{"compound": "Rh₂MoO₆", "space_group": "P4₂/mnm", "system": "at the r2SCAN equilibrium geometry", "method": "PBEsol + Boltzmann transport with a constant mean free path", "remark": "the same calculation in r2SCAN missed its lab check; it has a gap, or nearly one, in some functional, so may be no metal; the mean Hall coefficient's sign depends on the scattering that is assumed", "ordinary Hall coefficient for B ∥ a and ωcτ ≪ 1 at 295 K (RH < 0 for electrons) [×10⁻¹⁰ m³/C]": 5.71, "RH (ordinary, B → 0, B ∥ c, T = 295 K, negative if electron-like) [×10⁻¹⁰ m³/C]": -3.20, "orientationally averaged weak-field ordinary Hall coefficient at 295 K [×10⁻¹⁰ m³/C]": 2.74}
{"compound": "Zr₃Cu₄Ge₂", "space_group": "P6̄2m", "system": "at the r2SCAN equilibrium geometry", "method": "r2SCAN + Boltzmann transport with a constant mean free path", "remark": "this method missed its lab check", "ordinary Hall coefficient for B ∥ a and ωcτ ≪ 1 at 295 K (RH < 0 for electrons) [×10⁻¹⁰ m³/C]": -11.4, "RH (ordinary, B → 0, B ∥ c, T = 295 K, negative if electron-like) [×10⁻¹⁰ m³/C]": -7.45, "orientationally averaged weak-field ordinary Hall coefficient at 295 K [×10⁻¹⁰ m³/C]": -10.1}
{"compound": "Zr₅Ir₃", "space_group": "P6₃/mcm", "system": "at the r2SCAN equilibrium geometry", "method": "LAK + Boltzmann transport with a constant mean free path", "remark": "the same calculation in r2SCAN missed its lab check; so anisotropic that a polycrystal's value can lie far from the mean", "ordinary Hall coefficient for B ∥ a and ωcτ ≪ 1 at 295 K (RH < 0 for electrons) [×10⁻¹⁰ m³/C]": -0.310, "RH (ordinary, B → 0, B ∥ c, T = 295 K, negative if electron-like) [×10⁻¹⁰ m³/C]": -11.7, "orientationally averaged weak-field ordinary Hall coefficient at 295 K [×10⁻¹⁰ m³/C]": -4.12}
{"compound": "La₃GaBr₃", "space_group": "Pm3̄m", "system": "at the r2SCAN equilibrium geometry", "method": "r2SCAN + spin-orbit coupling + Boltzmann transport with a constant relaxation time", "remark": "the same calculation in r2SCAN missed its lab check on Hall coefficients for a constant mean free path; without dispersion, so weakly bound layers or chains may lie too far apart", "weak-field ordinary Hall coefficient at 295 K [×10⁻¹⁰ m³/C]": -5.11}
{"compound": "La₂Ni₂I", "space_group": "P6̄m2", "system": "at the r2SCAN equilibrium geometry", "method": "r2SCAN + Boltzmann transport with a constant mean free path", "remark": "this method missed its lab check; without dispersion, so weakly bound layers or chains may lie too far apart; the mean Hall coefficient's sign depends on the scattering that is assumed; the bands' parts of the mean Hall coefficient nearly cancel, so unequal scattering could change even its sign; so anisotropic that a polycrystal's value can lie far from the mean", "ordinary Hall coefficient for B ∥ a and ωcτ ≪ 1 at 295 K (RH < 0 for electrons) [×10⁻¹⁰ m³/C]": -3.73, "RH (ordinary, B → 0, B ∥ c, T = 295 K, negative if electron-like) [×10⁻¹⁰ m³/C]": 6.73, "orientationally averaged weak-field ordinary Hall coefficient at 295 K [×10⁻¹⁰ m³/C]": -0.244}
{"compound": "SrCu₂Sn₂", "space_group": "C2/m", "system": "structure optimized with r2SCAN, axes chosen so that a > c > b", "method": "LAK + Boltzmann transport with a constant relaxation time", "remark": "the same calculation in r2SCAN missed its lab check on Hall coefficients for a constant mean free path", "orientationally averaged weak-field ordinary Hall coefficient at 295 K [×10⁻¹⁰ m³/C]": 1.67}
{"compound": "Ag₂ScAl", "space_group": "Fm3̄m", "system": "at the r2SCAN equilibrium geometry", "method": "LAK + Boltzmann transport with a constant relaxation time", "remark": "the same calculation in r2SCAN missed its lab check on Hall coefficients for a constant mean free path", "weak-field ordinary Hall coefficient at 295 K [×10⁻¹⁰ m³/C]": 0.032}
{"compound": "YMgAg", "space_group": "P6̄2m", "system": "at the r2SCAN equilibrium geometry", "method": "r2SCAN + spin-orbit coupling + Boltzmann transport with a constant relaxation time", "remark": "the same calculation in r2SCAN missed its lab check on Hall coefficients for a constant mean free path; so anisotropic that a polycrystal's value can lie far from the mean", "ordinary Hall coefficient for B ∥ a and ωcτ ≪ 1 at 295 K (RH < 0 for electrons) [×10⁻¹⁰ m³/C]": 3.93, "RH (ordinary, B → 0, B ∥ c, T = 295 K, negative if electron-like) [×10⁻¹⁰ m³/C]": 7.68, "orientationally averaged weak-field ordinary Hall coefficient at 295 K [×10⁻¹⁰ m³/C]": 5.18}